germanium monovacancy near the interface of SiO2 with the (001) face of germanium, 2.0 Å into Ge from interface 1, 4-fold Ge-coordinated site; HSE06 hybrid DFT (remark: one site in one model); M_tot (spin) for charge state -1: 1 μB; shortest Ge–Ge internuclear distance across the vacancy with defect charge q = -1: 2.99 angstrom; maximum Hirshfeld spin moment on a single atom (Ge), charge state -1: 0.42 μB
4H-silicon carbide, vanadium at the Si position neighboring Mg at the Si position, 4H polytype, charge -2, C1 symmetry, local vibrational mode: the highest of 4, mostly of atoms other than the defect's Mg, in a phonon gap; RPBE at r²SCAN's lattice (remark: its lab check passed, but had no case like this); mode frequency (harmonic): 696 cm^-1
gaseous InCl(NH2)2, name: diamidochloroindium; G0W0@ωB97X-D3(BJ)//ωB97X-D3(BJ) (remark: not checked against measurements); ionisation energy of occupied level 2, counted from the highest, degenerate levels grouped: 10.3 eV; ionisation energy of occupied level 3, counted from the highest, degenerate levels grouped: 11.2 eV; ionisation energy of occupied level 4, counted from the highest, degenerate levels grouped: 11.4 eV; ionisation energy of occupied level 5, counted from the highest, degenerate levels grouped: 12.1 eV; ionisation energy of occupied level 6, counted from the highest, degenerate levels grouped: 12.9 eV; ionisation energy of occupied level 7, counted from the highest, degenerate levels grouped: 15.1 eV
an α-In2Se3-type monolayer of Ga2Se2Te (Se-Ga-Se-Ga-Te from the bottom), the polar form is the one with its fourfold metal below, in a form that is polar, but stacked as AbBaC, on the polar form's lattice; DFT-LDA (remark: not checked against measurements; rough, as the gap is nearly or fully closed; the gap closes away from the polar form, so it's sensitive to the k-mesh); relative energy (polar phase set to zero): 18.82 meV per 5-atom cell
monoclinic hafnium dioxide (P2_1/c, no. 14), Ta_Hf-Ba_Hf associate, q = -1; r2SCAN meta-GGA; Bader charge on a single O atom at 3.2 Å from the defect centre: -1.32 e; mean Bader charge per atom for 2 O atoms lying 3.4 Å from the defect center: -1.34 e; Bader charge on a single Hf atom at 3.7 Å from the defect centre: 2.61 e; Bader charge on a single O atom at 3.7 Å from the defect centre: -1.33 e; mean Bader charge per atom for 2 O atoms lying 3.8 Å from the defect center: -1.32 e; Bader charge on a single O atom at 4.1 Å from the defect centre: -1.35 e
Mo(110) (clean surface), W atom (bonded to 5 Cl, and to 2 Mo of the surface) of intact adsorbed WCl5, adsorbed at an areal density of 0.89/nm²; RPBE ΔSCF on r²SCAN+rVV10 geometries (remark: its lab check passed, but had no case like this; its calibration, in a metal, may not carry over; at best metastable, as a reacted form is lower; less sure for a transition metal in a compound); BE(W 4f7/2) relative to the Fermi edge with single-line experimental calibration: 31.65 eV
Ta2C (P-3m1), Pd migration by the vacancy mechanism, on Ta's site, paired with a vacancy of Ta, rich limits set by the pure elements or spontaneous vacancies, ignoring other compounds; RPBE on r²SCAN geometries (remark: the same calculation in r2SCAN missed its lab check; diffusion in real samples may be far faster); Ta-rich activation energy for diffusion via equilibrium vacancies: 7.50 eV; C-rich activation energy for diffusion via equilibrium vacancies: 6.51 eV
Si0.5Ge0.5(100) surface whose Si–Ge dimers bear OH at Si and H at Ge, zigzagging across the row, recoil ejection of GeH from the surface, GeH with 3 Ge-Si bonds to the surface given a translational kick straight out along the normal, its Ge starting 2.14 Å under the highest atom, in a 1.22 nm² cell at 0 K; r2SCAN meta-GGA; mean germanium-silicon bond length to the surface before the kick: 2.42 angstrom; Ge–H distance inside the group before the recoil kick: 1.55 angstrom; pre-recoil total Bader charge of the fragment: -0.29 e